orthorhombic Sn₂Au₃Pd₃ [Pmm2] | SevenNet-l3i5 (machine-learned potential) | shear modulus (VRH average): 13.51 GPa | polycrystalline Young's modulus (Hill): 38.98 GPa | Poisson's ratio from the Hill-averaged bulk and shear moduli: 0.443 | isotropic aggregate VP: 3.156 km/s | shear sound speed (polycrystalline): 1.010 km/s | θD from elastic constants: 130.7 K